{"formula": "m-ZrO₂", "case": "complex formed by Zr-site Al and O-site N, charge +3, spin 1/2, on the O site with 3 Zr at a mean 2.09 Å, about C1 symmetry, nucleus: Zr with 7 O at 2.03 to 2.40 Å, 3.38 Å from the atom with the most spin", "xc": "DD-PBE0 on HSE06 geometries", "remark": "the isotropic part lacks core polarization", "⁹¹Zr anisotropic hyperfine coupling constant b (A∥ = a + 2b) [MHz]": -1.11}